{"compound": "Re7Ni9 intermetallic", "space_group": "No. 139", "system": "(112) face", "method": "r2SCAN", "surface energy [J m⁻²]": 2.9}
{"compound": "niobium vanadium indium carbide NbVInC", "space_group": "No. 186", "system": "(10-12) face", "method": "r2SCAN", "surface energy [J m⁻²]": 1.9}